DFT results

formula; symmetry; functional; calculated Eg (direct) [eV]
K₂Na₂ThS₄; C2/m; HSE06; 3.595